First-principles data

CaZn2GaSi (I-4m2), Cd(Ga) center, 1 in 5 by PBEsol -> energy of substitution 0.4 eV
Ag8Al (I4/mmm) by EAM (force field) (remark: without LO-TO splitting) -> maximum zone-center phonon frequency (no LO-TO splitting) 215 1/cm
(001)-oriented YCu3P2 surface (C2/m), 6.3 Å film by PBEsol -> average nearest-neighbor distance ⟨d_NN⟩ 2.415 angstrom, film thickness measured between the outermost atomic centers 4.822 angstrom, minimum interatomic distance 2.327 angstrom
Au5Ag4Zn (P4/mmm) by SevenNet-0 (machine-learned potential) -> volume per atom 18 A^3/atom
Hf2VS4Te2 (C2/m) by rVV10 -> average layer-to-layer distance 6.592 angstrom
Sc2NiAl4Si2, film with its surfaces parallel to the (001) planes, about 9 Å thick (on the ordered crystal's own axes), with Mg for the outermost Sc by TM (remark: doubtful) -> vacuum work function 3.3 eV
(110)-oriented Ru3CoNiAl5 surface (P4mm), 6.3 Å film by MACE-MPA-0 (machine-learned potential) -> E_surf 2.1 J/m2
Mn2FeCo, film with its surfaces parallel to the (11-20) planes, about 7 Å thick, with Ti for the outermost Mn by PBEsol (remark: doubtful) -> net magnetic moment μ 0.8 μB/atom
YPt2Pd3 (R-3m) by PBEsol -> density of states within about 0.4 eV of the Fermi energy 0.805 states/eV per atom, G_H 62.95 GPa, E_VRH 169.7 GPa, C11 293.0 GPa, C12 144.9 GPa, C13 127.0 GPa
Cu2HgSiSe2Te2 (Fmm2), In(Hg) center, 1 in 4 by MS-PBEl (remark: doubtful: it includes the strain energy of another functional's geometry) -> energy of substitution 0.1 eV
CaAg2GeF8 (Cmmm), Ge(Ag)^× center, 24-atom cell by r2SCAN -> mean outward displacement of first-shell atoms from the defect site -0.227 angstrom, largest host-atom relaxation distance 0.597 angstrom
Mg3Zn5S5Se3 (Pm) by r²SCANh -> calculated largest gap near E_F 3.031 eV, calculated energy gap between occupied and unoccupied states 3.031 eV
Hf2Pt2GaBi (I-42d) by PET-MAD-S 1.6 (machine-learned potential) -> B_0 132 GPa
(100)-oriented PbSn4S5 surface (I4), 4.6 Å film by r2SCAN -> E_surf 0.2 J/m2
alpha-tin, Pd(Sn) center, 1 in 32 by MACE-MPA-0 (machine-learned potential) -> energy of substitution -0.1 eV
(001)-oriented FeB-type zirconium monogermanide surface, 13.4 Å film by r2SCAN -> E_surf 1.4 J/m2
Sc3Pd2Cu (P-3m1) by HSE12 -> density of states within about 0.4 eV of the Fermi energy 0.483 states/eV per atom
(110)-oriented BaSr2In3 surface (P4/mmm), 8.6 Å film by v2-sregTM -> density of states within about 0.2 eV of the Fermi energy 0.910 states/eV per atom
SrInN (P4/nmm), (100) surface, 7.7 Å film by PET-MAD-S 1.6 (machine-learned potential) -> E_surf 0.9 J/m2
HfSn2S2Se4 (P3m1), P substituting for S (next to 3 Hf), 1 in 8 by r²SCAN+D3(BJ) (remark: doubtful: the moment doesn't fit the electron count, so bands are partly filled on this k-mesh) -> total spin magnetic moment of the cell 0.556 μB, largest local magnetic moment (spin contribution) 0.141 μB
Cu2ZnSiS3Te (Cm) by HSE06 -> minimum interatomic distance 2.140 angstrom
YScInAl (F-43m), (110) surface, 5.0 Å film by MACE-MPA-0 (machine-learned potential) -> E_surf 0.9 J/m2
monoclinic lanthanum tantalate, Sc(Ta) center, 1 in 4 by HSE06 -> energy of substitution 4.3 eV
(11-20)-oriented MgZn3SSe3 surface (P3m1), 7.9 Å film by HSEsol -> ionisation energy 6.7 eV